Crystal; Case; Theory; Beryllium–sulfur distance [angstrom]
gaseous BeS⁻; doublet, anion of: beryllium monosulfide; ωB97X-D3(BJ); 1.813